Calculated properties

According to SCAN, In2Pb (Fm-3m, #225) (remark: doubtful) has a density of electronic states g(E) within roughly 0.2 eV on either side of the Fermi level of 0.238 states/eV per atom. At the Stillinger-Weber (force field) level, Cd3HgSTe3 (Pm) shows a B_0 of 47 GPa. At the PBEsol level, PZT 50/50 (I4mm, #107) shows a calculated E_g (direct) of 2.562 eV. According to LDA, a sheet of CrAsSe4 has a work function Φ of 5.7 eV. At the HSEsol level, a sheet of silicon disulfide shows a calculated E_g (direct) of 3.258 eV. At the LDA (VWN) level, MoNbN2 (P4/mmm, #123) (constrained to the ZrNbN2 lattice) shows a net magnetic moment μ of 0.0 Bohr magnetons per atom. According to HSE06, Ba3ZrTi2O9 (Pmm2, #25) has a calculated bandgap of 3.6 eV. According to r2SCAN, Y2TaNbO8 (C2, #5) ([010] axis strained uniaxially by -3%) has a length of lattice vector a of 7.070 angstrom, a b of 10.65 angstrom, a c-axis lattice parameter of 5.111 angstrom, a mass density of 6.637 g/cc, a nearest-neighbor distance averaged over all atoms of 1.962 angstrom and a minimum first-shell coordination distance d_min of Ta of 1.869 angstrom.